gold gallium fluoride AuGaF4 (Cmmm); PBE+D3(BJ); calculated density: 6.212 g/cc; mean distance to the closest neighbouring atom: 1.997 Å; a: 7.664 Å; unit-cell edge length b: 8.052 Å; cell parameter along the c axis: 2.969 Å; ⟨dNN⟩ (Ga site, 6-fold coordination): 1.929 Å
Ta3W3C2N (P3); GGA-PBE (remark: doubtful: it includes the strain energy of another functional's geometry); formation energy from the elements: -0.4 eV atom⁻¹
SnO2 (P3221); HSE06@PBE; calculated band gap Eg: 3.3 eV [experiment: SnO2 (rutile, P42/mnm): band gap 3.5 eV]
ScSbSTe2 (R3m); PBE+D3(BJ); formation energy from the elements: -0.8 eV atom⁻¹